Computed values

According to DFT-HSE06, a Si substitutional on Al adjacent to a Zr substitutional on Al in 2H-AlN (q = 0, S = 1, approximate C1 symmetry) has a summed spin population Σρ(Al) of 0.43 electrons, a summed spin population Σρ(N) of 0.48 electrons, a summed spin population Σρ(Si) of 0.03 electrons and a summed spin population Σρ(Zr) of 1.06 electrons.